First-principles data

| Compound | System | Theory | Remark | Result |
|---|---|---|---|---|
| the reaction RuCl(CO)3* + AlH3Cl* → RuHCl(CO)3* + AlH2Cl* on Ru(0001) | - | harmonic transition-state theory on RPBE//rev-vdW-DF2 | only an estimate, as no saddle converged | log10 of the site-normalized forward rate constant in s⁻¹ at unit coverages, 200 °C 3.0; log10 of the site-normalized forward rate constant in s⁻¹ at unit coverages, 300 °C 4.9; log10 of the site-normalized forward rate constant in s⁻¹ at unit coverages, 400 °C 6.1 |
| CH3C(C)NCHC* → CH2C(C)NCHC* + H* on Ni(111) | - | harmonic transition-state theory on r2SCAN+rVV10//rev-vdW-DF2 | the same calculation in rev-vdW-DF2 missed its lab check on barriers | log₁₀ of the forward rate constant k_f (s⁻¹) at 200 °C -1.2; log₁₀ of the forward rate constant k_f (s⁻¹) at 300 °C 1.1; log₁₀ of the forward rate constant k_f (s⁻¹) at 400 °C 2.7; log10(k_rev/s⁻¹) at 300 °C, per site at unit coverages 5.9 |
| reaction between surface-bound AlI and H that leaves Al and HI adsorbed on the (111) plane of molybdenum | - | harmonic transition-state theory on rev-vdW-DF2 | this method missed its lab check on barriers; only an estimate, as no saddle converged | log10 of the site-normalized forward rate constant in s⁻¹ at unit coverages, 200 °C -8.4; log10 of the site-normalized forward rate constant in s⁻¹ at unit coverages, 300 °C -4.6; log10 of the site-normalized forward rate constant in s⁻¹ at unit coverages, 400 °C -1.9; log10(k_rev/s⁻¹) at 300 °C, per site at unit coverages 10.2 |
| reaction Ir(EtCp)(cod)* → Ir(cod)* + (EtCp)* on Ir(111) precovered with 5.6 NH per nm² | 1.61 nm² cell, cod: 1,5-cyclooctadiene | harmonic transition-state theory on RPBE//rev-vdW-DF2 | the layer has a lower arrangement that the search missed; the layer rearranges into a higher form than its reference, and a lower one may exist; the search may have missed a lower arrangement of the layer; the path may rise further; only an estimate, as no saddle converged; may be too fast, as any rise to the separated fragments isn't counted; the reactant is unbound in this method, so this means little | log₁₀ of the forward rate constant k_f (s⁻¹) at 200 °C -16.8; log₁₀ of the forward rate constant k_f (s⁻¹) at 300 °C -11.7; log₁₀ of the forward rate constant k_f (s⁻¹) at 400 °C -8.1 |